| Crystal | Case | Method | Remark | log10 θ<sub>eq</sub> of the intact molecule at 250 °C, neglecting reactions |
|---|---|---|---|---|
| amorphous HfO<sub>2</sub> film surface with an areal OH density of 6.7/nm² | dichlorobis(cyclopentadienyl)hafnium adsorbed on a full inhibitor layer of butanethiol (bound by BuSH + OH* → C4H9S* + H2O; 3.3 per nm²), less one molecule per cell,, supercell area 1.19 nm², p<sub>gas</sub> = 10 Pa | transition-state theory on optB88-vdW//r²SCAN+rVV10 | not checked against measurements; one patch of a glass that a learned potential made; with estimated vibrations | -4.4 |
| amorphous SiO<sub>2</sub> film surface with an areal OH density of 4.1/nm² | tetrakis(tert-butoxo)hafnium adsorbed on a full inhibitor layer of bis(dimethylamino)dimethylsilane (bound by SiMe2(NMe2)2 + H* → SiC4H12N* + C2H7N; 2.1 per nm²), supercell area 1.45 nm², p<sub>gas</sub> = 10 Pa | transition-state theory on HSE06-D3(BJ)//r²SCAN+rVV10 | not checked against measurements; crowded by its periodic images; one patch of a glass that a learned potential made; the slab has a lower form; with estimated vibrations | -8.3 |